Calculated properties

PBEsol run on ordered K0.2Na0.8Cl (Immm) finished: computed min. direct gap = 4.897 eV
SevenNet-0 (machine-learned potential) run on Ni3FeMn4 (Pmmm) finished: min. optical phonon freq. at Γ (imag. as negative) = 48.11 cm-1
TASK run on C6H8N2 (P21/c) finished: computed min. direct gap = 3.348 eV
PET-MAD-S 1.6 (machine-learned potential) run on Zr4C2AsSe (P-6m2) finished: formation energy from the elements = -1.3 eV atom⁻¹
PBEsol run on AlCu5AgRh (Pmm2), under +3.38% shear between [010] and [001] finished: D(E) averaged from about 0.2 eV below to about 0.2 eV above E_F = 0.403 states/eV per atom, ΔE vs. the undeformed cell = 2.286 meV per atom, τ = 1.699 GPa
optB88-vdW run on C4Cl6Ge2O4Ru (P21/c), pressurized to 2 GPa (remark: doubtful) finished: effective mass of electrons = 4.14 m0
vdW-DF-cx run on PbGe2F6 (C2/m) finished: computed min. direct gap = 3.496 eV
HSE03 run on La6C2SnSb (Fm-3m) finished: min. optical phonon freq. at Γ (imag. as negative) = 34.96 cm-1